Formula  Method  Oxygen coverage [ML]
oxygen on Rh_ML/Pt(111) exposed to 7 L O2 at 600 K  kinetic Monte Carlo on r2SCAN (VASP)  0.20
oxygen on Rh_ML/Ru(0001) exposed to 100 L O2 at 600 K  kinetic Monte Carlo on r2SCAN (VASP)  0.45
oxygen on Pt_ML/Ru(0001) exposed to 30 L O2 at 200 K  kinetic Monte Carlo on BEEF-vdW (VASP)  0.00
oxygen on a monolayer of Mo on W(110), after 30 L of O2 at 400 K  kinetic Monte Carlo on r2SCAN (VASP)  0.46
oxygen adsorbed on Ir(111) after dosing 100 L O2 at 300 K  kinetic Monte Carlo on BEEF-vdW (Quantum ESPRESSO)  0.55
oxygen adsorbed on Mo(110) after dosing 1 L O2 at 450 K  kinetic Monte Carlo on the mean of r2SCAN and BEEF-vdW  0.10
oxygen on Pd_ML/Au(111) exposed to 300 L O2 at 600 K  kinetic Monte Carlo on the mean of r2SCAN and BEEF-vdW  0.23
oxygen on Pt_ML/Ir(111) exposed to 1 L O2 at 450 K  kinetic Monte Carlo on the mean of r2SCAN and BEEF-vdW  0.00
oxygen adsorbed on Nb(110) after dosing 1000 L O2 at 400 K  kinetic Monte Carlo on PET-MAD (a learned potential)  0.96
oxygen on Ru(0001), after 1.5 L of O2 at 200 K  kinetic Monte Carlo on r2SCAN (VASP)  0.06
oxygen on Pd_ML/Ru(0001) exposed to 10 L O2 at 450 K  kinetic Monte Carlo on BEEF-vdW (VASP)  0.00
oxygen adsorbed on Co(0001) after dosing 100 L O2 at 250 K  kinetic Monte Carlo on BEEF-vdW (Quantum ESPRESSO, lattice side: 14)  0.36
oxygen on W(110), after 3 L of O2 at 300 K  kinetic Monte Carlo on BEEF-vdW (VASP)  0.53
oxygen on Ti(0001), after 100 L of O2 at 300 K  kinetic Monte Carlo on r2SCAN (VASP)  0.75
O on the Pt(111) surface under +2% strain following a 1000 L O2 exposure at 250 K  kinetic Monte Carlo on the mean of r2SCAN and BEEF-vdW  0.25